substitutional Nb on the Ni site in amorphous Ni<sub>50</sub>Ta<sub>50</sub>, mean over sites by RPBE on r2SCAN geometries (remark: the same calculation in r2SCAN missed its lab check; a learned potential made the glass; some hops end in hardly any well; only 1 site gave a value; sites were chosen for an easy hop of the host's atom) -> relative activation energy for vacancy hopping vs Ni (barrier difference less binding) 0.53 eV
Re on Ni's site in amorphous Ni55W45, mean over sites by DFT-r2SCAN (remark: this method missed its lab check; a learned potential made the glass; only 1 site gave a value; sites were chosen for an easy hop of the host's atom) -> relative activation energy for vacancy hopping vs Ni (barrier difference less binding) 0.01 eV